First-principles data

| Crystal | Case | Theory | Remark | Effective U for charge state +1 [eV] | Effective U for charge state 0 [eV] | Effective U for charge state -1 [eV] |
|---|---|---|---|---|---|---|
| a Si vacancy near the interface of SiO2 on the polar faces of 4H-SiC | 3.8 Å into the 4H-SiC from interface 2, the C face, (000-1), of 4H-SiC against SiO2, at a site bonded to 4 C | HISS | one site in one model; the defect moves or rebonds away from this site; the same calculation in HSE06 missed its lab check | 0.80 | -0.14 | 0.79 |